Computed values

otherwise H-saturated Si(001)(2×1) containing SB steps without rebonding, reaction SiHCl3(g) → SiCl3* + H* (dissociative adsorption) at two neighbouring atoms of a step's edge (bare Si and bare Si), slab model with a 4.73 nm² lateral cell by r2SCAN+rVV10 (remark: this method missed its lab check on barriers; a spin crossing wasn't calculated; its electronic state is in doubt) => forward reaction barrier from the adsorbed state 0.50 eV, TS energy vs. separated reactants 0.12 eV, reverse reaction barrier 2.31 eV, effective energy barrier (largest climb from any state to any later state on the path) 0.50 eV
amorphous SiO2 with 4.1 OH per 100 Å² of surface, reaction OH* + ethanedithiol → C2H5S2* + H2O (ethanedithiol = 1,2-ethanedithiol), 1.45 nm² of surface per supercell by HSE06-D3(BJ)//r2SCAN+rVV10 (remark: r2SCAN+rVV10 missed its lab check on barriers; one patch of a glass that a learned potential made; the slab has a lower form) => transition-state energy relative to the adsorbed state 1.69 eV, apparent activation energy relative to the separated reactants 0.67 eV